We ran r2SCAN meta-GGA on the recoil ejection of N from the surface of GaN(0001) surface with OH on 75 % of the outermost Ga atoms and H$_2$O on the remaining 25 % (primary knock-on atom N, 2.95 Å deeper than the outermost atom, 4 N–Ga bonds to the slab, directed along the normal toward vacuum, 1.05 nm² cell, 0 K) and found that its ⟨d(N-Ga)⟩ to the surface before the kick is 1.96 angstrom, its net atomic charge from Bader analysis of the N atom about to be kicked is -1.59 e and its average Bader charge on the bonded Ga neighbours prior to recoil is 1.66 e.
When substitutional Tc on the Hf site in monoclinic HfO$_2$ (charge +1, spin 1, about C1 symmetry, nucleus: O with 1 Tc at 2.08 Å and 3 Hf at 2.19 to 2.29 Å, 2.08 Å from the atom with the most spin) is calculated with r2SCAN on HSE06 geometries (remark: in a test radical the isotropic part was over 25% off the all-electron value), the isotropic hyperfine parameter a for ¹⁷O is -4.79 MHz and the anisotropic ¹⁷O hyperfine coupling constant b (A∥ = a + 2b) is 3.14 MHz.
We ran HSE06 ΔSCF on r2SCAN geometries on an O atom (neighbours Zn at 1.98 Å (which has 5 O), In at 2.14 Å (6 O), In at 2.22 Å (4 O), In at 2.35 Å (6 O); 3.53 Å from the defect) at an O vacancy (charge 0; the missing O was bonded to 1 In, 1 Ga and 1 Zn; nearest metals In at 1.8 Å, Ga at 2.0 Å, Zn at 2.2 Å, In at 3.3 Å and In at 3.5 Å) in amorphous In-Ga-Zn oxide (In:Ga:Zn = 2:3:1) (remark: not checked against measurements; a learned potential made the glass; includes a lasting rearrangement of the glass) and found that its O 1s binding energy relative to the average for oxygen in the defect-free film is -0.48 eV.
We ran binary-encounter-Bethe (BEB) theory on Hartree-Fock orbitals with an ωB97M-V threshold on gaseous LaCp2(SiH3) (name: bis(cyclopentadienyl)(silyl)lanthanum) (remark: not checked against measurements) and found that its Maxwellian-averaged ionization rate coefficient at an electron temperature of 2 eV is 2.3e-15 m³/s, its Maxwellian-averaged ionization rate coefficient at an electron temperature of 3 eV is 1.3e-14 m³/s, its Maxwellian-averaged ionization rate coefficient at an electron temperature of 5 eV is 6.2e-14 m³/s and its Maxwellian-averaged ionization rate coefficient at an electron temperature of 10 eV is 2.6e-13 m³/s.
We ran HISS on nitrogen on the silicon site near the HfO$_2$/silicon(001) interface (1.8 Å deep in Si, interface 1, top HfO$_2$/Si(001) interface) (remark: one site in one model; shallow levels aren't counted; includes a wider rearrangement of the stack) and found that its equilibrium charge state for any Fermi level position in the Si gap is -1 e.
When a Ga atom (bonded to 5 O; to 4 O without the defect; 3.66 Å from the defect) at an O vacancy holding one H (charge -1; as H on metal; the missing O was bonded to 1 In, 1 Ga and 1 Zn; nearest metals Ga at 1.7 Å, In at 2.0 Å, Zn at 2.2 Å, Ga at 3.2 Å and Ga at 3.7 Å) in amorphous In-Ga-Zn oxide (In:Ga:Zn = 1:4:1) is calculated with HSE06 on r2SCAN geometries (remark: such values missed their lab check; a learned potential made the glass; metals trap two of the electrons, and in HSE06 such forms are almost never as stable as charge +1), the ⁷¹Ga QCC (C_Q) is -20.0 MHz.
We ran r2SCAN+rVV10 on rescaled rev-vdW-DF2 geometries on Ir substituting for one Si atom in the top layer of the Ni/Si-terminated NiSi(010) surface (b < a < c setting) (remark: the same calculation in rev-vdW-DF2 missed its lab check on pure metals; a host atom moved far off its site) and found that its energy to replace one silicon atom with iridium using the elemental solids as reservoirs is 1.39 eV and its segregation energy E$_{seg}$ with respect to the same type of site at a depth of 5.0 Å (negative if this site is favoured) is -1.07 eV.
When the band of the antisymmetric Si-C stretch of CH3 bonded to Si (mixed with the rock of CH3 bonded to Si; 2 modes per cell) at the reacting site after the step N-H* + SiMe3Cl → N-SiMe3* + HCl on β-Si$_3$N$_4$(0001) with 6.0 NH$_2$/nm² and 6.0 NH/nm² (1.5 nm² per periodic cell) is calculated with r2SCAN+rVV10 (remark: such values missed their lab check in r2SCAN+rVV10; the product may have lower forms; less sure, as it couples to atoms that were held), the harmonic vibrational frequency of the band's lowest mode is 681 cm-1 and the harmonic frequency ω of the band's highest-frequency mode is 690 cm-1.
When the rearranged defect that replaces one Al with N in OsAl in Pm-3m is calculated with r2SCAN meta-GGA (remark: may depend on the cell's size; probably only metastable against splitting into two defects), the relaxation volume in a 216-site supercell is 6.2 Å³, the distance from the point-defect atom to the closest aluminum atom is 1.83 angstrom and the Bader charge of the N defect atom is -1.78 e.
When hafnium on the aluminum site next to carbon on the oxygen site (Hf$_{Al}$–C$_{O}$) in alpha-aluminium oxide (net charge +1 e) is calculated with r2SCAN meta-GGA, the net atomic charge from Bader analysis for one O atom 2.1 Å from the center of the defect is -1.56 e, the net atomic charge from Bader analysis for one Al atom 2.1 Å from the center of the defect is 2.48 e, the net atomic charge from Bader analysis for one Al atom 2.2 Å from the center of the defect is 2.47 e, the net atomic charge from Bader analysis for one O atom 2.2 Å from the center of the defect is -1.54 e, the net atomic charge from Bader analysis for one O atom 2.3 Å from the center of the defect is -1.62 e and the net atomic charge from Bader analysis for one O atom 2.4 Å from the center of the defect is -1.56 e.
We ran DFT (PBEsol) on Au self-diffusion along the Σ5 (001) twist grain boundary in fcc Au (remark: the same calculation in r2SCAN missed its lab check) and found that its Q along [310] (formation + migration) is 0.59 eV and its Q along [-130] (formation + migration) is 0.55 eV.
When gaseous IrMe(CO) (name: carbonyl(methyl)iridium) is calculated with G0W0@ωB97X-D3(BJ)//ωB97X-D3(BJ) (remark: not checked against measurements), the ionization energy of occupied level 1, counted from the highest, degenerate levels grouped is 7.8 eV, the ionization energy of occupied level 2, counted from the highest, degenerate levels grouped is 8.1 eV, the ionization energy of occupied level 3, counted from the highest, degenerate levels grouped is 9.3 eV, the ionization energy of occupied level 4, counted from the highest, degenerate levels grouped is 9.6 eV, the ionization energy of occupied level 5, counted from the highest, degenerate levels grouped is 11.7 eV and the ionization energy of occupied level 6, counted from the highest, degenerate levels grouped is 14.3 eV.
We ran r2SCAN meta-GGA on Ti2AlC in P63/mmc (MAX-phase structure, in shear on (10-10) along [-12-10], other stresses relaxed) and found that its length of the most stretched Al–Al bond at 0% shear strain is 3.055 angstrom, its length of the most stretched Al–Al bond at 1.4% shear strain is 3.074 angstrom, its length of the most stretched Al–Al bond at 3.5% shear strain is 3.104 angstrom, its length of the most stretched Al–Al bond at 7% shear strain is 3.158 angstrom, its length of the most stretched Al–Al bond at 10.5% shear strain is 3.216 angstrom and its length of the most stretched Al–Al bond at 14% shear strain is 3.278 angstrom.
When platinum on a lattice site next to aluminum on a lattice site (Pt$_{Si}$–Al$_{Si}$) in Si (elemental silicon) (spin state with total moment 0 μB for defect charge +1 and 1 μB for defect charge 0) is calculated with r2SCAN meta-GGA (remark: such energies were too low in their lab check), the vertical emission energy for radiative electron capture at charge state +1 is 0.49 eV, the optical ionization energy (vertical) for electron detrapping from charge 0 is 0.67 eV, the vertical transition energy for radiative hole capture, initial charge state 0 is 0.10 eV and the Franck-Condon photoionization energy for hole release from charge +1 is 0.28 eV.
When a Ga atom (bonded to 4 O; to 5 O without the defect; 2.22 Å from the defect) at an O vacancy (charge 0; the missing O was bonded to 2 Ga and 2 Zn; nearest metals Zn at 2.1 Å, Ga at 2.2 Å, Ga at 2.2 Å, Zn at 2.3 Å and Ga at 3.5 Å) in amorphous oxide of Ga and Zn in the atomic ratio 2:1 is calculated with r2SCAN meta-GGA (remark: such values missed their lab check; a learned potential made the glass), the ⁷¹Ga QCC (C_Q) is -18.5 MHz and the EFG asymmetry parameter η is 0.48.
We ran HSE06 hybrid DFT on a regular C-C bond with an additional F near the polar 4H-SiC/SiO$_2$ interface (model 4) (at a depth of 1.1 Å in 4H-SiC, measured from interface 1 between its Si face (0001) and SiO$_2$) (remark: one site in one model; the passivant doesn't stay bonded at the defect; the defect moves or rebonds away from this site) and found that its shortest interatomic distance from the F atom to a bonded neighbour, H, charge state +1 is 0.940 angstrom and its net atomic charge on the F atom from IAO population analysis, charge state +1 is -0.50 e.
When interstitial O near the interface of Al2O3 on 4H-SiC(0001) (0.4 Å into the amorphous Al2O3 from interface 2, the C face, (000-1), of 4H-SiC against Al2O3, bonded to 1 C + 2 Si at charge +2, bonded to 1 Al + 1 C at charge -2) is calculated with HSE06 hybrid DFT (remark: one site in one model; involves a charge that breaks a bond of the interface's own; this method missed its lab check), the isotropic part of the C-13 hyperfine tensor on the atom with the most spin, charge state -1 is 13.0 MHz.
When a free-standing 1.1 nm thick (001) film of ZrSi2 in Cmcm (6 atomic layers, 300 K, current along [100]) is calculated with PBEsol on rescaled r2SCAN geometries (remark: not checked against measurements), the width-normalized ballistic conductance at ΔE$_F$ = -0.2 eV is 6.12 G₀/nm, the width-normalized ballistic conductance at ΔE$_F$ = -0.1 eV is 5.86 G₀/nm, the width-normalized ballistic conductance at ΔE$_F$ = +0.1 eV is 5.15 G₀/nm and the width-normalized ballistic conductance at ΔE$_F$ = +0.2 eV is 4.27 G₀/nm.
When the gas-phase ligand exchange Pt(CH2CHCH2)2 + SiH3N(CH3)2 → Pt(CH2CHCH2)(N(CH3)2) + SiH3CH2CHCH2 is calculated with CCSD(T)//ωB97X-D3(BJ) (remark: not checked against measurements), the heat of reaction ΔH at 298 K is 86.2 kJ/mol.
We ran r2SCAN+rVV10 + harmonic transition-state theory on rescaled rev-vdW-DF2 geometries and vibrations on phosphorus ingress at the (110) face of tungsten (1.8 P atoms/nm², from the most stable surface site to the most stable site 2.15–4.3 Å below the surface) (remark: not checked against measurements; the saddle leads to a state with a displaced host atom) and found that its log₁₀ rate constant (s⁻¹) at 200 °C is -83.7, its log₁₀ rate constant (s⁻¹) at 300 °C is -66.9 and its log₁₀ rate constant (s⁻¹) at 400 °C is -55.2.
We ran r2SCAN meta-GGA on an O atom (bonded to 2 In and 1 Zn; 3.43 Å from the defect) at an O vacancy holding two H (charge +2; as one H on metal and a hydroxyl; the missing O was bonded to 2 In and 2 Zn; nearest metals Zn at 1.9 Å, In at 2.2 Å, In at 2.5 Å, Zn at 2.6 Å and Ga at 3.3 Å) in amorphous In-Ga-Zn oxide (In:Ga:Zn = 1:1:2) (remark: not checked against measurements; a learned potential made the glass; without the cell's charged background, about 0.2 eV higher per unit of positive charge; with the core hole its sign may differ) and found that its initial-state ΔBE(O 1s) vs. the O mean in the defect-free film is -0.18 eV and its initial-state O 1s core-level binding energy shift relative to the same atom in the defect-free structure is 0.08 eV.
When CoAl (cobalt monoaluminide) in Pm-3m (under equibiaxial tensile strain in the (111) plane, relaxed along the normal) is calculated with r2SCAN meta-GGA (remark: run without spin, though a magnetic state lies lower at the highest stress), the ε$_{zz}$ at ε$_{xx}$ = ε$_{yy}$ = 0.8% is -0.3 %, the ε$_{zz}$ at ε$_{xx}$ = ε$_{yy}$ = 2% is -0.8 %, the ε$_{zz}$ at ε$_{xx}$ = ε$_{yy}$ = 4% is -1.4 %, the ε$_{zz}$ at ε$_{xx}$ = ε$_{yy}$ = 6% is -1.9 %, the ε$_{zz}$ at ε$_{xx}$ = ε$_{yy}$ = 8% is -2.4 % and the ε$_{zz}$ at ε$_{xx}$ = ε$_{yy}$ = 10% is -2.7 %.
When tantalum on the zirconium site next to hafnium on the zirconium site (Ta$_{Zr}$–Hf$_{Zr}$) in monoclinic zirconium oxide (charge 0, spin 1/2, about C1 symmetry, nucleus: O with 1 Ta at 2.01 Å and 2 Zr at 2.10 to 2.16 Å, 2.01 Å from the atom with the most spin) is calculated with DD-PBE0 on HSE06 geometries, the isotropic hyperfine parameter a for ¹⁷O is 4.28 MHz, the anisotropic ¹⁷O hyperfine coupling constant b (A∥ = a + 2b) is -2.60 MHz, the ¹⁷O quadrupole coupling constant is -1.48 MHz and the N↑ − N↓ in the atom's Voronoi cell is 0.026 electrons.
We ran RPBE on rescaled r2SCAN geometries on a freestanding 0.66-nm-thick (112)-oriented thin film of NbP (niobium monophosphide) in I4$_1$md (thickness: 6 atomic layers, termination: asymmetric (Nb on top), adsorbate: H (ordered, top side only), coverage: 3.4 atoms/nm²) (remark: not checked against measurements) and found that its hydrogen adsorption energy ΔE$_{ads}$ per adatom (referenced to ½ H$_2$, negative if favorable, without zero-point correction) is -0.76 eV.